Calculated properties

Calculations on a 2D sheet of HfSTe with DFT (LDA) yield an ionization energy of 5.51 eV.